DFT results

We ran r2SCAN on In6Rh4Nb3Sc3 (space group Amm2) and found that its calculated density is 8.290 g/cc, its mean nearest-neighbour distance is 2.780 Å, its unit cell dimension a is 6.437 Å, its lattice constant b is 12.76 Å, its lattice parameter c is 7.384 Å and its mean bond length between the Nb site and its 12 nearest neighbours is 2.991 Å. We ran r2SCAN on AgTaNbSb3 (space group I212121) and found that its calculated density is 9.880 g/cc, its mean nearest-neighbour distance is 2.850 Å, its unit cell dimension a is 5.469 Å, its lattice constant b is 5.469 Å, its lattice parameter c is 16.79 Å and its mean bond length between the Ag site and its 8 nearest neighbours is 2.843 Å.